Simulation summary

We ran LDA on a (110) slab of Ni₅As in C2/m (4.1 Å thick film) (remark: doubtful: it includes the strain energy of another functional's geometry) and found that its surface energy is 2.1 J/m².

We ran EAM (force field) on a (101̄0) slab of Pt₈Ag in P3̄1m (8.3 Å thick film) and found that its surface energy is 2.5 J/m².

We ran optPBE-vdW on the (001) surface of InSnSe3 in P-1 (14.4 Å film) (remark: doubtful: it includes the strain energy of another functional's geometry) and found that its surface energy is 0.4 J/m².

When a (001) slab of BaAs₂P in C2/m (4.5 Å thick film) is calculated with r2SCAN+SOC (remark: doubtful: it includes the strain energy of another functional's geometry), the surface energy is 0.4 J/m².

We ran HSE06 on a (010) slab of InSeO₃F in P2₁/m (10.2 Å thick film) and found that its surface energy is 0.3 J/m².

When the (110) surface of Ti4VGa5 in P4/mmm (5.8 Å film) is calculated with SevenNet-0 (machine-learned potential), the surface energy is 1.5 J/m².

When a (010) slab of Mg₂La₃Au₃Sn in Amm2 (19.6 Å thick film) is calculated with MACE-MPA-0 (machine-learned potential), the surface energy is 0.9 J/m².

We ran HSE06 on a (100) slab of Sr₃BiS₄ in I4/mmm (6.0 Å thick film) (remark: doubtful: it includes the strain energy of another functional's geometry) and found that its surface energy is 0.4 J/m².

When a (001) slab of Ti₄MnSe₈ in F4̄3m (10.4 Å thick film) is calculated with PBEsol, the surface energy is 0.2 J/m².

We ran r2SCAN on a (110) slab of V₃Mn₂Fe in P4/mmm (8.0 Å thick film) (remark: doubtful) and found that its surface energy is 2.3 J/m².

When a (101̄0) slab of Y₂Zn₆Ge₃ in P6̄2m (19.4 Å thick film) is calculated with r2SCAN, the surface energy is 1.2 J/m².

We ran PBEsol on a (100) slab of ZrRhAg₂ in I4/mmm (3.8 Å thick film) and found that its surface energy is 1.8 J/m².